First-principles data

Compound, Functional, Remark, Reaction energy (each species adsorbed separately) [eV]
the reaction CH3NC(CH3)(O)NCH3* → CH3NC(CH3)O* + CH3N* on Ru(0001), r2SCAN+rVV10//rev-vdW-DF2, not checked against measurements, -1.63